Simulation summary

| formula | space group | system | functional | remark | result |
|---|---|---|---|---|---|
| ordered Mg0.25Zn0.75Se | P-43m, cubic | point defect Sb_{Zn}, chemically ordered alloy | DD-RSH-CAM | - | minimum Sb–Se interatomic distance in charge state 0 2.72 angstrom; off-centre displacement of the Sb atom at charge 0 0.77 angstrom; minimum Sb–Zn interatomic distance in charge state -1 2.70 angstrom; off-centre displacement of the Sb atom at charge -1 0.80 angstrom |
| 4H-SiC | P63mc | C on Si's site next to Mg on Si's site, 4H polytype, charge +1, spin 3/2, on the hexagonal site of Si and the quasi-cubic site of Si, about Cs symmetry | DD-PBE0 on HSE06 geometries | - | sum of C atomic spin populations 2.77 electrons; sum of Mg atomic spin populations 0.09 electrons; sum of Si atomic spin populations 0.14 electrons |
| solid La(C5HMe4)3 (C5HMe4 has SMILES Cc1c(C)c(C)[cH-]c1C) | - | molecular crystal, space group R-3, 2 formula units per primitive cell, hypothetical packing copied from the Ce analogue | r²SCAN-D4//rev-vdW-DF2 | the same calculation in rev-vdW-DF2 missed its lab check on differences between like compounds; melting and decomposition are ignored; this method overstates metal-organics' vapor pressures, on average over tenfold | base-10 logarithm of the vapor pressure in Pa at 25 °C -5.5; base-10 logarithm of the vapor pressure in Pa at 200 °C 2.9; base-10 logarithm of the vapor pressure in Pa at 250 °C 4.2; base-10 logarithm of the vapor pressure in Pa at 300 °C 5.3; temperature for a sublimation pressure of 1 Torr 449 K |
| amorphous Ga-Zn-O with Ga:Zn = 1:1 | - | O atom (bonded to 2 Ga and 1 Zn at 1.81 to 1.93 Å), melt-quench model no. 5, without defects | HSE06 on r²SCAN geometries | such values missed their lab check; a learned potential made the glass | ¹⁷O quadrupole coupling constant (C_Q) 5.69 MHz |
| ordered Sc0.125Al0.875N | Cm, monoclinic | point defect Li_{Sc}, chemically ordered alloy | DD-RSH-CAM | - | minimum Li–N interatomic distance in charge state +4 1.84 angstrom; off-centre displacement of the Li atom at charge +4 0.80 angstrom; minimum Li–N interatomic distance in charge state +3 1.82 angstrom; off-centre displacement of the Li atom at charge +3 0.64 angstrom; minimum Li–N interatomic distance in charge state +1 1.87 angstrom; off-centre displacement of the Li atom at charge +1 0.06 angstrom |
| a free-standing (001) film of 6 cation layers cut from tetragonal (P42/nmc) ZrO2 | - | indexed on a 3.6 × 3.6 × 5.2 Å cell, with 2 NH3 taken up on each face per 26 Å² cell | HSE06 on r²SCAN+rVV10 geometries | not checked against measurements; the bare film is only metastable; it may have no barrier to the lower form; sensitive to the arrangement of H; only metastable | ionisation energy minus that of the adsorbate-free film (taken from the bulk valence band edge, mean of both sides) -3.70 eV |
| reaction CpH* → (Cp)* + H* on Al/Cu-terminated θ-CuAl2(101) | - | - | RPBE//rev-vdW-DF2 | the reactant is unbound in this method, so this means little | activation energy from the adsorbed reactant 0.35 eV |
| quartz-type GeO2 | - | (Hf_{Ge} + F_{O}) complex, charge +1, atom: O with 1 Ge at 1.74 Å and 1 Hf at 1.89 Å, 1.9 Å from the defect | HSE06 ΔSCF on r²SCAN geometries | such values missed their lab check | O 1s binding energy shift with respect to the pristine bulk -0.02 eV |